Task: estimate the ωB97M-V//r2SCAN+rVV10 result for the reaction O-[C3H9Si]* + Hf(OtBu)4 → O-Hf(OtBu)3* + [C3H9Si]OtBu (Hf(OtBu)4 = tetrakis(tert-butoxo)hafnium) at a full inhibitor layer of (dimethylamino)trimethylsilane (bound by SiMe3(NMe2) + H* → SiC3H9* + C2H7N; 2.8 per nm²), less one molecule per cell, on amorphous SiO2 with 4.1 OH/nm² (1.45 nm² cell) (remark: not checked against measurements; one patch of a glass that a learned potential made; the slab has a lower form).
Answer: transition-state energy relative to the separated reactants 1.64 eV, activation energy E_a referenced to the adsorbed state 2.78 eV, reaction energy from the separated reactants to the adsorbed products 0.99 eV and E(separated products) − E(separated reactants) -0.15 eV